Formula; Symmetry; System; Functional; Isotropic average of the lattice thermal conductivity κ_l at 300 K from MLP-based BTE calculations [W/(m·K)]; Largest principal value of the lattice thermal conductivity tensor at 300 K (machine learning interatomic potential, phonon BTE) [W/(m·K)]; Smallest eigenvalue of κ_lat (ML potential, phonon BTE, T = 300 K) [W/(m·K)]; max/min LTC anisotropy at 300 K (MLIP-BTE); Isotopically pure mean κ_L at 300 K (MLIP, BTE) [W/(m·K)]; Mean frequency-normalised phonon linewidth at 300 K from MLIP-based Boltzmann transport [%]
monoclinic AcBO₃; #11; temperature: 300; Boltzmann equation in PET-MAD (on a structure that the potential relaxed and DFT didn't); 2.50; 3.30; 1.80; 1.81; 2.50; 4.4